DFT results

Within HSE06 hybrid DFT, the Cu2InSn(100) surface (Pmmn, #59) (thickness t = 6.1 Å) is found to have a calculated band gap of 0.00 eV.
the Ti2Ni2Al(100) surface (P4/mbm, #127) (thickness t = 6.7 Å) was studied in MS-B86bl, where its calculated band gap equals 0.00 eV.
Within HSE03, the (010) surface of La6P5S (C2/m) (18.9 Å film) is found to have a calculated band gap of 0.00 eV.
Within HSE06 hybrid DFT, ScBi2O4I (P4/mmm) is found to have a calculated band gap of 2.38 eV.
Within r2SCAN meta-GGA, the Zr5FePt2(100) surface (Pbam, #55) (thickness t = 10.7 Å) is found to have a calculated band gap of 0.00 eV.
Within HSE06 hybrid DFT, the LaYAg2(110) surface (Fm-3m, #225) (thickness t = 7.8 Å) is found to have a calculated band gap of 0.00 eV.
Within r2SCAN meta-GGA, the MgIn2Ga(110) surface (I-4m2, #119) (thickness t = 8.8 Å) is found to have a calculated band gap of 0.00 eV.
CaNiPd3Ga6 (P-6m2, #187) was studied in r²SCAN+rVV10, where its calculated band gap equals 0.00 eV.